{"compound": "Mo2C", "space_group": "Pbcn", "system": "F trapped at a vacancy of C", "method": "r2SCAN+rVV10 on rescaled r2SCAN geometries", "remark": "not checked against measurements", "log₁₀ c_v for 50% F trapping at 100 °C (c_v in vacancies per host atom)": -9.4, "log₁₀ c_v for 50% F trapping at 400 °C (c_v in vacancies per host atom)": -5.1, "log₁₀ c_v for 50% F trapping at 800 °C (c_v in vacancies per host atom)": -3.1}
{"compound": "RuTi", "space_group": "Pm-3m", "system": "V_Ru–F complex", "method": "PBEsol on rescaled r2SCAN geometries", "remark": "not checked against measurements", "log₁₀ c_v for 50% F trapping at 100 °C (c_v in vacancies per host atom)": -48.5, "log₁₀ c_v for 50% F trapping at 400 °C (c_v in vacancies per host atom)": -27.0, "log₁₀ c_v for 50% F trapping at 800 °C (c_v in vacancies per host atom)": -17.0}